Calculated properties

Q: What does RPBE on rescaled r2SCAN geometries give for the H interstitial in hafnium carbide (No. 225) (most stable position, H coordination: 1 C, H source: H2(g)) (remark: not checked against measurements)?
A: The energy of solution ΔE_sol (ZPE not included) is 0.96 eV and the solution energy with zero-point vibrational energy (ZPVE) evaluated at the r2SCAN level is 1.14 eV.

Q: What does HSE06 on r2SCAN geometries give for a single Al impurity atom in glassy SiOₓ with x = 1.75 (charge 0 e, most stable site in each amorphous cell, cell-averaged) (remark: not checked against measurements; the glass is a bond-switching model)?
A: The solution energy referenced to the isolated Al atom is -1.20 eV.

Q: What does r2SCAN on r2SCAN+rVV10 geometries give for one Ar atom in vitreous Nb2O5 (lowest-energy site in one cell, centered 2.73 Å from the nearest atom of the pristine glass, shortest contact Ar–O 2.88 Å) (remark: not checked against measurements; a learned potential made the glass)?
A: The incorporation energy relative to the isolated gas species (negative if bound) is 0.35 eV.

Q: What does r2SCAN+rVV10 on r2SCAN geometries give for an extra La atom in amorphous Si3N4 (charge +1, Fermi level at mid-gap, mean over cells' lowest sites) (remark: not checked against measurements; a learned potential made the glass; the guest binds to a flaw of the glass in some cells)?
A: The insertion energy relative to bulk La is -2.41 eV and the solution energy referenced to the isolated La atom is -6.63 eV.

Task: estimate the r²SCAN result for W on Si's site in Ti5Si3 (P63/mcm) (rich limits set by the pure elements or spontaneous vacancies, ignoring other compounds) (remark: not checked against measurements).
Answer: solution energy of W under Ti-rich conditions, relative to bulk W 1.33 eV and solution energy of W under Si-rich conditions, relative to bulk W 3.50 eV

Task: estimate the PBEsol on r2SCAN geometries result for Pt incorporated on the N sublattice in zirconium nitride (No. 225) (chemical-potential range limited by precipitation of the pure elements or by vacancies forming spontaneously, without other compounds as competing phases) (remark: not checked against measurements).
Answer: solution energy of Pt under Zr-rich conditions, relative to bulk Pt 2.51 eV and solution energy of Pt under N-rich conditions, relative to bulk Pt 5.48 eV

Task: estimate the DD-PBE0 on r2SCAN geometries result for one additional Na atom in an H-free amorphous SiOC network with 9% C (net charge +1, Fermi energy at midgap, cell average over ground-state sites) (remark: not checked against measurements; the glass is a bond-switching model).
Answer: solution energy referenced to the isolated Na atom -2.94 eV

Q: What does PBE0-D3(BJ) on r2SCAN+rVV10 geometries give for one CO2 molecule in densified a-SiO2 (lowest-energy site in one cell, centered 2.66 Å from the nearest atom of the pristine glass, shortest contact C–O 2.73 Å) (remark: not checked against measurements; the glass is a bond-switching model)?
A: The incorporation energy relative to the isolated gas species (negative if bound) is -0.18 eV.

Q: What does r2SCAN+rVV10 give for one He atom in a-C:H with 36 at.% H (modeled as C96H54) (lowest-energy site in one cell, centered 2.65 Å from the nearest atom of the pristine glass, shortest contact He–H 2.65 Å) (remark: not checked against measurements; the glass is a bond-switching model)?
A: The incorporation energy relative to the isolated gas species (negative if bound) is -0.04 eV and the ZPE correction to E_sol is 0.01 eV.

Q: What does PBEsol on rescaled r2SCAN geometries give for B bound to the W vacancy in tungsten disilicide (No. 139) (B adjacent to 4 Si and 3 W, including the cost of creating the vacancy, alpha-rhombohedral boron as B source, elemental reservoir for the removed W) (remark: not checked against measurements; vacancy energies converge slowly with the cell's size in this crystal)?
A: The energy of solution ΔE_sol (ZPE not included) is 5.10 eV.

Q: What does PBE0-D3(BJ) on r2SCAN+rVV10 geometries give for one CO molecule in vitreous Si4O5N2 (lowest-energy site in one cell, centered 2.69 Å from the nearest atom of the pristine glass, shortest contact C–O 2.78 Å) (remark: not checked against measurements; a learned potential made the glass; for the intact gas, which may also react with the glass)?
A: The incorporation energy relative to the isolated gas species (negative if bound) is -0.14 eV.

Q: What does optB86b-vdW on r2SCAN geometries give for Zr incorporated on the Al sublattice in copper dialuminide (No. 140) (chemical-potential range limited by precipitation of the pure elements or by vacancies forming spontaneously, without other compounds as competing phases) (remark: not checked against measurements)?
A: The solution energy of Zr under Cu-rich conditions, relative to bulk Zr is -0.85 eV and the solution energy of Zr under Al-rich conditions, relative to bulk Zr is -0.61 eV.

Task: estimate the PBEsol on r2SCAN geometries result for Ni incorporated on the W sublattice in tungsten carbide (No. 187) (remark: not checked against measurements).
Answer: defect formation energy of dissolved Ni, chemical potentials fixed by bulk Ni and bulk W 3.46 eV

Q: What does HSE06 on r2SCAN geometries give for vanadium interstitial in amorphous SiO2 (net charge +3, Fermi energy at midgap, cell average over ground-state sites) (remark: not checked against measurements; a learned potential made the glass)?
A: The solution energy referenced to the isolated V atom is 0.13 eV.

Q: What does RPBE on r2SCAN geometries give for Li incorporated on the Ru sublattice in ruthenium aluminide (No. 221) (remark: not checked against measurements)?
A: The defect formation energy of dissolved Li, chemical potentials fixed by bulk Li and bulk Ru is 0.51 eV.

Q: What does PBEsol on r2SCAN geometries give for an extra Sb atom in amorphous Si3N4 (charge 0, mean over cells' lowest sites) (remark: not checked against measurements; a learned potential made the glass; the guest binds to a flaw of the glass in some cells)?
A: The insertion energy relative to bulk Sb is 3.11 eV and the solution energy referenced to the isolated Sb atom is 0.01 eV.